Simulation summary

SnSi5 (tin silicide) (space group P3m1), -2.4% biaxial strain in the (0001) plane; r²SCAN; out-of-plane strain normal to (0001) 1.033 %
K3Li3PAs (space group R3m), +1.6% biaxial strain in the (0001) plane; GGA-PBEsol; out-of-plane strain normal to (0001) -0.957 %
InGa3As2Sb2 (space group P3m1), +0.8% biaxial strain in the (0001) plane; GGA-PBE; out-of-plane strain normal to (0001) -0.311 %
Cu2AlGaO4 (space group P-3m1), -2% biaxial strain in the (0001) plane; GGA-PBE (remark: doubtful); out-of-plane strain normal to (0001) 0.723 %